At the rev-vdW-DF2 level, MoN(CO)2/β-Mo2N(001) (mixed Mo/N termination) (remark: some starts fell apart, so it may be short-lived) shows a d_min(Mo–N), adsorbate Mo to surface N of 2.03 angstrom, a shortest Mo-Mo bond length at the adsorbate/surface interface of 2.69 angstrom, a d_min(C–Mo), adsorbate C to surface Mo of 1.96 angstrom, a d_min(O–Mo), adsorbate O to surface Mo of 2.20 angstrom, a d_min(N–Mo), adsorbate N to surface Mo of 2.04 angstrom and a length of the longest Mo-C bond within the adsorbed species of 2.21 angstrom.